Calculated properties

| compound | system | functional | remark | Arrhenius activation energy referenced to the adsorbed state at 250 °C [eV] | lg(k/s⁻¹) for the reaction starting from the adsorbed state, 250 °C | lg(k_rev/s⁻¹), T = 250 °C | base-10 logarithm of the per-site forward rate in s⁻¹ at 250 °C, assuming no reverse reaction |
|---|---|---|---|---|---|---|---|
| non-crystalline SiO2 with 4.1 surface OH groups per square nanometer | reaction O-H* + Ru(tmm)(CO)3 → O-Ru(CO)3(tmm·H)* (Ru(tmm)(CO)3 = tricarbonyl(trimethylenemethane)ruthenium) at a full inhibitor layer of tris(dimethylamino)(methyl)silane (bound by SiMe(NMe2)3 + H* → SiC5H15N2* + C2H7N; 1.4 per nm²), 1.45 nm² cell, gas at 10 Pa | transition-state theory on ωB97M-V//r2SCAN+rVV10 | not checked against measurements; from a constrained structure, not a true saddle; one patch of a glass that a learned potential made; the slab has a lower form; with estimated vibrations | 1.53 | -2.8 | 0.6 | -10.6 |